Simulation summary

Calculations on Ti4CuC3 [P63/mmc] with DFT (r2SCAN) yield a density of electronic states at εF of 0.47 per eV per atom.
Calculations on Ca2(SO3)(SO4) [P-1] with r2SCAN shifted to the HSE06 gap yield a long-wavelength refractive index of 1.68, a high-frequency relative permittivity of 2.82, a refractive index at 589 nm of 1.69, a long-wavelength birefringence of 0.077, a birefringence at 589 nm of 0.081 and an Abbe number Vd of 61.
With DFT (r2SCAN), we obtain for Mg2FeRh5B2 [P4/mbm] a volume per atom of 12.6 Å^3/atom.
Calculations on Hf2Ir3In2 [R-3m] with DFT (r2SCAN) yield a density of electronic states at εF of 0.25 per eV per atom.
With DFT (r2SCAN), we obtain for Ca2Pt3AgGa4 [P-4m2] a L* of 85, a CIELAB a* of 1, a colour coordinate b* of 6 and a CIELAB chroma C* of 6.
With r2SCAN shifted to the HSE06 gap with spin–orbit coupling, we obtain for RbTlAl2Cl8 [R-3] a direct absorption onset at α = 1 μm⁻¹ of 5.52 eV, a calculated absorption edge offset above Eg of 0.03 eV, a direct absorption onset at α = 10 μm⁻¹ of 5.59 eV, a direct contribution to the absorption coefficient at 589 nm of 0.00 per μm and an ideal solar conversion efficiency of a 0.5 micron thick PV cell without phonon-assisted absorption of 0.0 %.
With r2SCAN+rVV10, we obtain for C6H11Cl3O2 [P21] a Cl 3p orbital occupancy per atom of 5.1 and a VBM-referenced center of mass of the occupied Cl 3p partial DOS of -1.47 eV.
Calculations on VRuBi [P4/nmm] with r2SCAN+rVV10 yield a V 3d orbital occupancy per atom of 3.8, a centre of gravity of the occupied V 3d states with respect to the Fermi energy of -2.31 eV, a Ru 4d orbital occupancy per atom of 7.4, a centre of gravity of the occupied Ru 4d states with respect to the Fermi energy of -3.05 eV, a Bi 6s orbital occupancy per atom of 1.8 and a centre of gravity of the occupied Bi 6s states with respect to the Fermi energy of -11.31 eV.
Calculations on Y2C [P-3m1] with r2SCAN+rVV10 yield a principal EFG component Vzz at the Y site of -0.97 ×10²¹ V/m², an EFG asymmetry parameter η at the Y site of 0.00, a principal EFG component Vzz at the C site of 0.56 ×10²¹ V/m² and an EFG asymmetry parameter η at the C site of 0.00.
Calculations on Mg2Rh4Si3 [Cmce] with DFT (r2SCAN) yield a ⟨V_Bader⟩(Mg) of 5.7 Å^3, a ⟨V_Bader⟩(Rh) of 21.0 Å^3 and a ⟨V_Bader⟩(Si) of 12.1 Å^3.
With r2SCAN+U, we obtain for Rb2K4Co2O5 [P42/mnm] a largest local spin moment inside an integration sphere of 2.34 Bohr magnetons and an altermagnetic stabilisation energy, min E_other − min EAM of -52 meV per magnetic atom.
Calculations on LaRh2GeN [Cmcm] with DFT (r2SCAN) yield an absolute value of eQV_zz/h at the nitrogen nucleus of 1.71 MHz and a frequency of the uppermost N NQR line of 1.37 MHz.
Calculations on ZnBeF4 [I-4] with DFT (r2SCAN) yield a r2SCAN band gap without spin-orbit coupling of 6.42 eV.
With DFT (r2SCAN), we obtain for Mg4NiPt5 [P4/mmm] a reflectance (λ = 450 nm) of 57 %, a reflectance (λ = 550 nm) of 60 %, a reflectance (λ = 633 nm) of 64 % and a reflectance (λ = 650 nm) of 64 %.
Calculations on BaV2O6 [P-31m] with DFT (r2SCAN) yield an electron density-of-states effective mass of 6.1 m0, an effective density of states in the conduction band at 300 K of 3.8e+20 cm^-3, an energy distance from the lowest conduction band to the next of 0.45 eV, an effective mass (holes) of 1.2 m0, a hole DOS effective mass of 1.1 m0 and an effective density of states for holes at T = 300 K of 3e+19 cm^-3.
Calculations on Cs2LiPS4 [Fddd] with r2SCAN+rVV10 yield a principal EFG component Vzz at the Cs site of 11.0 ×10²¹ V/m², an EFG asymmetry parameter η at the Cs site of 0.74, an absolute value of eQV_zz/h at the cesium nucleus of 0.910 MHz, a frequency of the uppermost Cs NQR line of 0.184 MHz, a principal EFG component Vzz at the Li site of -0.011 ×10²¹ V/m² and an EFG asymmetry parameter η at the Li site of 0.52.